Simulation summary

compound, symmetry, system, method, result
Tl2Ni3Se4, Fmmm, +2.4% shear strain between [010] and [100], HSE06, computed smallest valence-to-conduction band gap at the same k-point 1.076 eV; E_strain 0.334 meV atom⁻¹; shear stress τ 0.237 GPa
C₃₄H₁₆, "P2₁/c, #14", "-2.25% biaxial strain in the (001) plane, other dimensions held", rVV10, computed smallest valence-to-conduction band gap at the same k-point 1.396 eV
C2H5O3Re, P21/c, -, B1WC, computed smallest valence-to-conduction band gap at the same k-point 5.137 eV
K₂Ge₂Br₄ICl, "Pm, #6", -, SCAN, computed smallest valence-to-conduction band gap at the same k-point 2.716 eV